DFT results

HfTi2O6 in #21 by SevenNet-l3i5 (machine-learned potential) → mean atomic volume 21.7 A^3/atom
Pb3In2O5F2 in I4/mmm by PBEsol → mean atomic volume 15.6 A^3/atom